DFT results

[DFT (r2SCAN)] orthorhombic Ni3Sb2 (Ibam, No. 72): shortest Ni–Ni distance = 2.47 angstrom, shortest Ni–Sb distance = 2.50 angstrom
[r²SCAN+rVV10 shifted to the HSE06 gap] rhombohedral Ba2AsI (R-3m, No. 166): calculated blueshift of the absorption onset from the bandgap = 0.02 eV, absorption threshold for vertical transitions at α = 10 μm⁻¹ = 2.49 eV, direct absorption coefficient at 589 nm = 6.0 per μm, maximum theoretical PV efficiency for a 0.5-micrometer-thick absorber (direct absorption only) = 26.0 %
[DFT (r2SCAN)] orthorhombic Ca4Au3Ga (Pmm2, No. 25): R at λ = 450 nm = 40 %, R at λ = 550 nm = 53 %, R at λ = 633 nm = 66 %, R at λ = 650 nm = 67 %
[r²SCAN+rVV10] tetragonal RbInBr2 (P4/mmm, No. 123): shortest In–Br distance = 3.34 angstrom, shortest Rb–Br distance = 3.34 angstrom
[r²SCAN+rVV10] orthorhombic CuScSb2S5 (Cmc2_1, No. 36): magnitude of the Sc quadrupole coupling constant = 4.05 MHz, highest NQR transition frequency for Sc = 0.845 MHz
[r²SCAN+rVV10] C21H16OS (P-1): energy above the convex hull = 174 meV per atom, cohesive energy (E_coh) = 5.28 eV/atom, D_calc = 1.37 g cm⁻³
[DFT (r2SCAN)] tetragonal Sc2Rh5InSi2 (P4/mbm, No. 127): ρλ product along the least favorable axis = 77.5 ×10⁻¹⁶ Ω m²
[hybrid DFT (HSE06)] tetragonal SrZrN2 (I4_1/amd, No. 141): calculated direct band gap = 0.77 eV, calculated SOC-corrected band gap = 0.70 eV, calculated minimum direct band gap with spin-orbit coupling = 0.72 eV
[DFT (r2SCAN)] orthorhombic SrAu10Bi (Pmmm, No. 47): ε′(633 nm) = -8.8, imaginary part of the dielectric function at 633 nm = 15
[DFT (r2SCAN)] tetragonal CaAl3Ge (I4mm, No. 107): volume-normalized absorption cross section of a small nanosphere in water (400–700 nm) = 11 μm²/μm³, volume-normalized absorption cross section of a small nanosphere in water (700–1350 nm) = 5.3 μm²/μm³
[DFT (r2SCAN)] PdCu6Sn (P-6m2): ε″ (interband, 0.5 eV) = 96, ε″ (interband, 0.75 eV) = 45, ε″ (interband, 1 eV) = 47, ε″ (interband, 1.25 eV) = 43, ε″ (interband, 1.5 eV) = 32, ε″ (interband, 2 eV) = 16
[r²SCAN+rVV10] monoclinic Pd2N2F3 (C2/m, No. 12): elastic constant C11 = 143 GPa, elastic constant C12 = 12.9 GPa, elastic constant C13 = 59.3 GPa, elastic constant C22 = 36.6 GPa, elastic constant C23 = 7.4 GPa, elastic constant C33 = 102 GPa
[DFT (r2SCAN)] orthorhombic Sc7AsS5 (Cmcm, No. 63): average Bader volume of Sc = 12.0 Å³, average Bader volume of As = 32.3 Å³, average Bader volume of S = 24.7 Å³
[DFT (r2SCAN)] tetragonal NbPd2Cu (I4/mmm, No. 139): N_4d(E_F) of Nb in states/(eV·Nb atom) = 1.32, N_4d(E_F) of Pd in states/(eV·Pd atom) = 0.19, N_3d(E_F) of Cu in states/(eV·Cu atom) = 0.10
[r²SCAN + spin-orbit coupling] tetragonal SrBeGeO4 (I-4, No. 82): spin-orbit-induced spin splitting in the valence band = 16 meV, spin splitting Δ_CB = 0.00 meV
[DFT (r2SCAN)] orthorhombic La4Pd3Pt (Pmm2, No. 25) (remark: metallic, and in good metals electrons carry most of the heat): bulk-to-shear modulus ratio = 3.89, v_l = 3.40 km/s, transverse speed of sound = 1.49 km/s, Debye-averaged speed of sound = 1.68 km/s, T_Debye = 170 K, minimum lattice contribution to the thermal conductivity = 0.41 W m-1 K-1
[r²SCAN+U+rVV10 shifted to the HSE06 gap] Ba2FeCl6 (P21/c): refractive index n at 11° from [100] (λ = 589 nm) = 1.81, refractive index n along [010] at λ = 589 nm = 1.83, n at 589 nm along the indicatrix axis 45° from the crystallographic c axis = 1.84
[DFT (r2SCAN)] monoclinic Ta11Nb5 (Pm, No. 6): mean atoms-in-molecules (AIM) charge on Ta = -0.06 e, mean atoms-in-molecules (AIM) charge on Nb = 0.13 e
[DFT (r2SCAN)] BaAu3 (Pmmm): calculated E_g = 0.0 eV
[DFT (r2SCAN)] CrFe (P4/nmm): wavelength of the reflectance dip = 460 nm, reflectance R(λ_dip) = 55 %
[DFT (r2SCAN)] tetragonal Sc2TiMnSi2 (P-4m2, No. 115): elastic shear modulus = 62.7 GPa, elastic modulus = 155 GPa, Poisson's ratio (μ) = 0.24, D_calc = 3.97 g cm⁻³, hydrostatic bulk modulus = 98.2 GPa, A_U = 0.57
[r²SCAN+rVV10] monoclinic C10H12Cl2CuO6 (C2/c, No. 15): pressure derivative of the band gap = -134 meV/GPa, calculated band gap volume deformation potential = 2.31 eV, calculated rate of change of the minimum vertical gap with the natural logarithm of volume = 2.31 eV, hydrostatic bulk modulus = 17.2 GPa
[DFT (r2SCAN)] tetragonal Nb2Ru5GeB2 (P4/mbm, No. 127): D(E_F) = 0.31 per eV per atom
[hybrid DFT (HSE06)] rhombohedral CrP2S6 (R3, No. 146): calculated E_g = 0.0 eV